DFT results

[HSE06] Zr3NbPd2 in P4/mmm, no. 123, (101) facet, 12.7 Å film (remark: doubtful: it includes the strain energy of another functional's geometry): surface formation energy = 2.03 J/m²
[HISS] La3AuGa3Ge2 in P-62m, no. 189, (10-10) facet, 6.3 Å film (remark: doubtful: it includes the strain energy of another functional's geometry): surface formation energy = 0.84 J/m²
[HLE17] MnAu2Ag6 in C2/m, (100) surface, 11.7 Å film: calculated E_g = 0.00 eV
[PBEsol] InSn2, (001) surface slab, about 7 Å thick, with Si for the outermost Sn (remark: doubtful): work function Φ = 4.67 eV
[DSH] barium bismuth oxyborate (BaBiBO4) in C2/m, no. 12: calculated maximum gap around the Fermi energy = 5.327 eV, calculated HOMO-LUMO gap = 5.327 eV
[HSE06] K2RbAuBr2 in Imm2, no. 44: Debye temperature from elastic constants = 131.0 K
[PBEsol] YbGa in Pm-3m, no. 221, (110) facet, 7.5 Å film: surface formation energy = 0.92 J/m²
[r2SCAN] YScNb2Ge2 in P4mm: density of states within about 0.4 eV of the Fermi energy = 0.747 states/eV per atom
[r2SCAN] YRuSi in Pnma, no. 62, (010) facet, 8.6 Å film: work function Φ = 3.67 eV
[HSE06] Ni2AuSn4 in R-3m, no. 166, tungsten at the tin position (10-fold site), 1 in 16: density of states within about 0.4 eV of the Fermi energy = 0.300 states/eV per atom
[PBEsol] MnCo7 in P4/mmm, neutral Co vacancy (site 4 of 4), 32-atom cell: density of states within about 0.4 eV of the Fermi energy = 1.495 states/eV per atom, degree of spin polarisation around E_F = -14.56 %, total magnetic moment per cell = 43.18 Bohr magnetons, largest local spin magnetic moment μ_spin = 1.687 Bohr magnetons
[SevenNet-0 (machine-learned potential)] LaYMg4Cd2 in P4/mmm: incompressibility = 47 GPa
[HSE06] Zr2NiP2 in P63/mmc, no. 194: calculated E_g = 0.00 eV
[HSE06] TlZnCl3 in C2/m, no. 12, (001) facet, 4.9 Å film: ionization potential (IP) = 7.83 eV
[r2SCAN] Ba7BiSb2O2 in I4/mmm, no. 139: density of states within about 0.4 eV of the Fermi energy = 0.493 states/eV per atom
[HSE03] CdSnO3 in Pnma, (100) surface, 11.2 Å film (remark: doubtful: it includes the strain energy of another functional's geometry): surface formation energy = 1.16 J/m²